Calculated properties

- amorphous gallium-zinc oxide (2:1 Ga:Zn), O atom (bonded to 3 Ga; 3.26 Å from the defect) at interstitial H (charge -1; as a hydroxyl; nearest metals Zn at 2.4 Å, Ga at 2.4 Å, Ga at 2.4 Å, Zn at 2.5 Å and Ga at 2.6 Å): r²SCAN (remark: such values missed their lab check; a learned potential made the glass; metals trap two of the electrons; includes a lasting rearrangement of the glass) C_Q(¹⁷O) 6.34 MHz, quadrupole asymmetry parameter η 0.24
- aqueous conversion of [Cd(C4H5O6)(H2O)6]⁺ (capped trigonal prismatic, singlet, ligand bound by 1 carboxyl O, protonated at alcohol O ×2 and carboxyl O) to [Cd(C4H5O6)(H2O)5]⁺ (octahedral, singlet, ligand bound by 1 carboxyl O, protonated at alcohol O ×2 and carboxyl O), balanced by liquid water; ligand, in any protonation state: L-tartrate: ωB97M-V/SMD//B3LYP-D4 with 12 explicit outer waters and a learned potential's vibrations (remark: not checked against measurements; unsure by about 10 kJ/mol) standard Gibbs free energy change at 25 °C 15.0 kJ mol⁻¹